DFT results

Q: What does GW (G₀W₀@PBE) give for monoclinic AlNbO₄ ([001], [010] shear strain component = +5.4%)?
A: The calculated electronic band gap is 5.66 eV.

Q: What does LDA give for orthorhombic Al₄AsPSb₂ [Fmm2] (remark: doubtful: it includes the strain energy of another functional's geometry)?
A: The energy difference ΔE with respect to the Pm arrangement having 46% dissimilar-atom pairs is -0.984 meV per atom.